Computed values

With r2SCAN ΔSCF, we obtain for a vacancy–vacancy defect pair (v_Mo–v_S) in 2H-MoS2 (space group P63/mmc) (2H polytype, at the measured lattice, charge 0, atom: S with 2 Mo at 2.28 Å, part of the defect) (remark: such values missed their lab check, which had only other elements) a S 2p BE shift due to initial-state effects, relative to the perfect lattice of 0.26 eV.